DFT results

According to r2SCAN+U, calcite-type VBO3 (space group R-3c) (remark: without scattering by spins) has a κ_ph,a (300 K, r2SCAN+U BTE) of 32.57 W/m·K, a b-axis κ_L at 300 K from the phonon BTE with r2SCAN+U of 32.57 W/m·K, a r²SCAN+U Boltzmann transport lattice thermal conductivity κ_lat along [001] at 300 K of 31.18 W/m·K, a lattice thermal conductivity along the most conductive direction at 300 K (BTE, r2SCAN+U) of 32.57 W/m·K and a directionally averaged isotopically pure lattice thermal conductivity κ_lat at 300 K from the Boltzmann transport equation with r²SCAN+U of 32.39 W/m·K.

According to r2SCAN+U, Cu5V2O10 (space group P-1) (remark: without scattering by spins) has a κ_ph,a (300 K, r2SCAN+U BTE) of 2.34 W/m·K, a b-axis κ_L at 300 K from the phonon BTE with r2SCAN+U of 1.61 W/m·K, a r²SCAN+U Boltzmann transport lattice thermal conductivity κ_lat along [001] at 300 K of 2.18 W/m·K, a lattice thermal conductivity along the most conductive direction at 300 K (BTE, r2SCAN+U) of 3.03 W/m·K and a directionally averaged isotopically pure lattice thermal conductivity κ_lat at 300 K from the Boltzmann transport equation with r²SCAN+U of 2.15 W/m·K.

According to r2SCAN+U, Zn2Pd3O8 (space group C2/m) has a κ_ph,a (300 K, r2SCAN+U BTE) of 6.82 W/m·K, a b-axis κ_L at 300 K from the phonon BTE with r2SCAN+U of 15.21 W/m·K, a r²SCAN+U Boltzmann transport lattice thermal conductivity κ_lat along [001] at 300 K of 17.16 W/m·K, a lattice thermal conductivity along the most conductive direction at 300 K (BTE, r2SCAN+U) of 17.58 W/m·K, a mean free path at which the normalized cumulative κ_ph reaches 0.5 at 300 K in r²SCAN+U BTE calculations of 80.7 nm and a directionally averaged isotopically pure lattice thermal conductivity κ_lat at 300 K from the Boltzmann transport equation with r²SCAN+U of 13.42 W/m·K.

At the r2SCAN+U level, infinite-layer SrFeO2 (space group P4/mmm) (remark: without scattering by spins) shows a κ_ph,a (300 K, r2SCAN+U BTE) of 8.57 W/m·K, a b-axis κ_L at 300 K from the phonon BTE with r2SCAN+U of 8.57 W/m·K, a r²SCAN+U Boltzmann transport lattice thermal conductivity κ_lat along [001] at 300 K of 4.82 W/m·K, a lattice thermal conductivity along the most conductive direction at 300 K (BTE, r2SCAN+U) of 8.57 W/m·K and a directionally averaged isotopically pure lattice thermal conductivity κ_lat at 300 K from the Boltzmann transport equation with r²SCAN+U of 7.35 W/m·K.

At the r2SCAN+U level, Mg3VO4 (space group P2/c) (remark: without scattering by spins) shows a κ_ph,a (300 K, r2SCAN+U BTE) of 25.04 W/m·K, a b-axis κ_L at 300 K from the phonon BTE with r2SCAN+U of 19.63 W/m·K, a r²SCAN+U Boltzmann transport lattice thermal conductivity κ_lat along [001] at 300 K of 25.76 W/m·K, a lattice thermal conductivity along the most conductive direction at 300 K (BTE, r2SCAN+U) of 26.28 W/m·K and a directionally averaged isotopically pure lattice thermal conductivity κ_lat at 300 K from the Boltzmann transport equation with r²SCAN+U of 24.23 W/m·K.

According to r2SCAN+U, monoclinic NiWO4 (remark: without scattering by spins) has a κ_ph,a (300 K, r2SCAN+U BTE) of 8.43 W/m·K, a b-axis κ_L at 300 K from the phonon BTE with r2SCAN+U of 6.88 W/m·K, a r²SCAN+U Boltzmann transport lattice thermal conductivity κ_lat along [001] at 300 K of 12.35 W/m·K, a lattice thermal conductivity along the most conductive direction at 300 K (BTE, r2SCAN+U) of 12.35 W/m·K and a directionally averaged isotopically pure lattice thermal conductivity κ_lat at 300 K from the Boltzmann transport equation with r²SCAN+U of 9.30 W/m·K.

At the r2SCAN+U level, CsCrV2O7 (space group P2/c) (remark: without scattering by spins) shows a κ_ph,a (300 K, r2SCAN+U BTE) of 1.50 W/m·K, a b-axis κ_L at 300 K from the phonon BTE with r2SCAN+U of 4.17 W/m·K, a r²SCAN+U Boltzmann transport lattice thermal conductivity κ_lat along [001] at 300 K of 5.46 W/m·K, a lattice thermal conductivity along the most conductive direction at 300 K (BTE, r2SCAN+U) of 5.46 W/m·K and a directionally averaged isotopically pure lattice thermal conductivity κ_lat at 300 K from the Boltzmann transport equation with r²SCAN+U of 3.67 W/m·K.

At the r2SCAN+U level, γ-Ni2SiO4 (remark: without scattering by spins) shows a κ_ph,a (300 K, r2SCAN+U BTE) of 28.49 W/m·K, a b-axis κ_L at 300 K from the phonon BTE with r2SCAN+U of 28.49 W/m·K, a r²SCAN+U Boltzmann transport lattice thermal conductivity κ_lat along [001] at 300 K of 28.49 W/m·K, a lattice thermal conductivity along the most conductive direction at 300 K (BTE, r2SCAN+U) of 28.49 W/m·K and a directionally averaged isotopically pure lattice thermal conductivity κ_lat at 300 K from the Boltzmann transport equation with r²SCAN+U of 29.25 W/m·K.

According to r2SCAN+U, Mg2NiNb2O8 (space group C2/c) (remark: without scattering by spins) has a κ_ph,a (300 K, r2SCAN+U BTE) of 5.24 W/m·K, a b-axis κ_L at 300 K from the phonon BTE with r2SCAN+U of 5.47 W/m·K, a r²SCAN+U Boltzmann transport lattice thermal conductivity κ_lat along [001] at 300 K of 6.94 W/m·K, a lattice thermal conductivity along the most conductive direction at 300 K (BTE, r2SCAN+U) of 7.09 W/m·K and a directionally averaged isotopically pure lattice thermal conductivity κ_lat at 300 K from the Boltzmann transport equation with r²SCAN+U of 5.91 W/m·K.

According to r2SCAN+U, Mg2CoNb2O8 (space group C2/c) (remark: without scattering by spins) has a κ_ph,a (300 K, r2SCAN+U BTE) of 4.60 W/m·K, a b-axis κ_L at 300 K from the phonon BTE with r2SCAN+U of 4.81 W/m·K, a r²SCAN+U Boltzmann transport lattice thermal conductivity κ_lat along [001] at 300 K of 6.29 W/m·K, a lattice thermal conductivity along the most conductive direction at 300 K (BTE, r2SCAN+U) of 6.41 W/m·K and a directionally averaged isotopically pure lattice thermal conductivity κ_lat at 300 K from the Boltzmann transport equation with r²SCAN+U of 5.24 W/m·K.

According to r2SCAN+U, LiV4O10 (space group P1) (remark: without scattering by spins) has a κ_ph,a (300 K, r2SCAN+U BTE) of 1.72 W/m·K, a b-axis κ_L at 300 K from the phonon BTE with r2SCAN+U of 2.27 W/m·K, a r²SCAN+U Boltzmann transport lattice thermal conductivity κ_lat along [001] at 300 K of 1.25 W/m·K, a lattice thermal conductivity along the most conductive direction at 300 K (BTE, r2SCAN+U) of 2.28 W/m·K and a directionally averaged isotopically pure lattice thermal conductivity κ_lat at 300 K from the Boltzmann transport equation with r²SCAN+U of 1.58 W/m·K.

At the r2SCAN+U+rVV10 level, Cu3MgV4O14 (space group P1) (remark: without scattering by spins) shows a κ_ph,a (300 K, r2SCAN+U BTE) of 1.11 W/m·K, a b-axis κ_L at 300 K from the phonon BTE with r2SCAN+U of 1.17 W/m·K, a r²SCAN+U Boltzmann transport lattice thermal conductivity κ_lat along [001] at 300 K of 1.41 W/m·K, a directionally averaged isotopically pure lattice thermal conductivity κ_lat at 300 K from the Boltzmann transport equation with r²SCAN+U of 1.17 W/m·K and a lattice thermal conductivity along the most conductive direction at 300 K (BTE, r2SCAN+U) of 1.43 W/m·K.

According to r2SCAN+U, TiV2O4 (space group Fd-3m) (remark: without scattering by spins) has a κ_ph,a (300 K, r2SCAN+U BTE) of 29.85 W/m·K, a b-axis κ_L at 300 K from the phonon BTE with r2SCAN+U of 29.85 W/m·K, a r²SCAN+U Boltzmann transport lattice thermal conductivity κ_lat along [001] at 300 K of 29.85 W/m·K, a lattice thermal conductivity along the most conductive direction at 300 K (BTE, r2SCAN+U) of 29.85 W/m·K and a directionally averaged isotopically pure lattice thermal conductivity κ_lat at 300 K from the Boltzmann transport equation with r²SCAN+U of 30.00 W/m·K.

According to r2SCAN+U, infinite-layer SrCuO2 (space group P4/mmm) (remark: without scattering by spins) has a κ_ph,a (300 K, r2SCAN+U BTE) of 12.04 W/m·K, a b-axis κ_L at 300 K from the phonon BTE with r2SCAN+U of 12.04 W/m·K, a r²SCAN+U Boltzmann transport lattice thermal conductivity κ_lat along [001] at 300 K of 6.35 W/m·K, a lattice thermal conductivity along the most conductive direction at 300 K (BTE, r2SCAN+U) of 12.04 W/m·K and a directionally averaged isotopically pure lattice thermal conductivity κ_lat at 300 K from the Boltzmann transport equation with r²SCAN+U of 10.25 W/m·K.

At the r2SCAN+U level, Cu5O2(AsO4)2 (space group P-1) (remark: without scattering by spins) shows a κ_ph,a (300 K, r2SCAN+U BTE) of 1.98 W/m·K, a b-axis κ_L at 300 K from the phonon BTE with r2SCAN+U of 1.43 W/m·K, a r²SCAN+U Boltzmann transport lattice thermal conductivity κ_lat along [001] at 300 K of 1.85 W/m·K, a lattice thermal conductivity along the most conductive direction at 300 K (BTE, r2SCAN+U) of 2.62 W/m·K and a directionally averaged isotopically pure lattice thermal conductivity κ_lat at 300 K from the Boltzmann transport equation with r²SCAN+U of 1.89 W/m·K.

According to r2SCAN+U, La2Ni2O5 (space group C2/c) (remark: without scattering by spins) has a κ_ph,a (300 K, r2SCAN+U BTE) of 3.36 W/m·K, a b-axis κ_L at 300 K from the phonon BTE with r2SCAN+U of 2.44 W/m·K, a r²SCAN+U Boltzmann transport lattice thermal conductivity κ_lat along [001] at 300 K of 2.99 W/m·K, a lattice thermal conductivity along the most conductive direction at 300 K (BTE, r2SCAN+U) of 3.39 W/m·K and a directionally averaged isotopically pure lattice thermal conductivity κ_lat at 300 K from the Boltzmann transport equation with r²SCAN+U of 2.94 W/m·K.